DFT results

| compound | space group | functional | net magnetization [μB/atom] |
|---|---|---|---|
| Be$_{2}$Pd$_{2}$Sr | I4/mmm | r²SCAN | 0.0 |
| BeCMg | P4/nmm | r²SCAN | 0.0 |
| ScHfAl | P63/mmc | r²SCAN | 0.0 |
| In$_{4}$LiTi | Pmmm | r²SCAN | 0.0 |
| Ca2YH2F5 | P3m1 | r²SCAN | 0.0 |
| Ba$_{3}$Ca$_{2}$Ge$_{3}$ | I-42m | r²SCAN | 0.0 |
| LiNaPd$_{2}$ | Imm2 | r²SCAN | 0.0 |
| Zr4IrCu | I422 | r²SCAN | 0.0 |
| CuPt-ordered In2SbAs | R3m | r2SCAN+rVV10 | 0.0 |
| Ga$_{3}$PtSr | Cmcm | r²SCAN | 0.0 |
| Rb2TlIBr2 | P-3m1 | GGA-PBEsol | 0.0 |
| As$_{2}$CaCdNa$_{2}$ | Pmc2$_{1}$ | r²SCAN | 0.0 |
| C$_{6}$Mg$_{2}$N$_{6}$Os | P-31m | r2SCAN+rVV10 | 0.0 |
| Be$_{2}$PtSe$_{3}$ | Cc | r²SCAN | 0.0 |
| MgTl | R-3m | r²SCAN | 0.0 |
| NaLa(SO$_{4}$)$_{2}$·H$_{2}$O | P3$_{1}$21 | r²SCAN | 0.0 |
| YOsBeH6 | F-43m | GGA-PBEsol | 0.0 |
| Eu3MgSi2O8 | C2/c | r²SCAN | 1.5 |
| RhBe | Pm-3m | r²SCAN | 0.0 |
| Zr4PSBr4 | Pm | vdW-DF3-opt2 | 0.0 |
| SnTe | R3m | r2SCAN+rVV10 | 0.0 |
| HfOS | P213 | r²SCAN | 0.0 |
| AsIrRb | P4/nmm | r²SCAN | 0.0 |
| CeLi$_{4}$Si$_{2}$ | R-3m | r2SCAN+rVV10 | 0.0 |